Calculated properties

At the r2SCAN+rVV10 level, m-phase ZrO2 (P21/c) containing germanium at 3.12% and tin at 3.12% of all cations (fully relaxed, single Zr30GeSnO64 SQS) shows an effective coordination number of oxygen of 3.3 and an average bond length of O of 2.129 Å. According to r2SCAN+rVV10, layered hexagonal (held flat) Zn0.67Mg0.33O with Li on 4.17% of the cation sites and compensating vacancies on 2.08% of the O sites (stress-free, one quasi-random Zn30Mg16Li2O47 cell) has an effective coordination number of oxygen of 4.7 and an average bond length of O of 2.029 Å. According to r2SCAN+rVV10, strontium-doped Hf0.5Zr0.5O2, antipolar orthorhombic phase (Pbca), 6.25% of cation sites doped, 3.12% of oxygen sites vacant as compensation (lattice-matched to the polar phase's (001) plane under -2% biaxial strain, own minimum-energy orientation, cation disorder from a single Hf15Zr15Sr2O62 SQS) has an effective coordination number of oxygen of 3.3 and an average bond length of O of 2.134 Å. At the r2SCAN+rVV10 level, Ti-doped polar orthorhombic Hf0.5Zr0.5O2 (Pca2₁) with Ti on 12.5% of cation sites ((111) film, ε_xx = ε_yy = +2%, single SQS cell (Hf14Zr14Ti4O64)) shows an effective coordination number of oxygen of 3.2 and an average bond length of O of 2.110 Å. At the r2SCAN+rVV10 level, polar orthorhombic (Pca21) Hf0.5Zr0.5O2 with Sc on 12.5% of the cation sites and compensating vacancies on 3.12% of the O sites (clamped to the polar phase's (001) plane at -2% biaxial strain, in its own lowest orientation, one quasi-random Hf14Zr14Sc4O62 cell) shows an effective coordination number of oxygen of 3.4 and an average bond length of O of 2.127 Å. At the r2SCAN+rVV10 level, layered hexagonal (held flat) ZnO with Na on 8.33% of the cation sites and Y on 8.33% of the cation sites (stress-free, one quasi-random Zn40Na4Y4O48 cell) shows an effective coordination number of oxygen of 4.2 and an average bond length of O of 2.047 Å. According to r2SCAN+rVV10, P21/c-phase Hf0.5Zr0.5O2 with 12.5% of the cation sites taken by Y and 6.25% of the anion sites taken by F (fully relaxed, single Hf14Zr14Y4O60F4 SQS) has an effective coordination number of oxygen of 3.4, an average bond length of O of 2.144 Å, an effective coordination number of fluorine of 2.9 and an average bond length of F of 2.211 Å.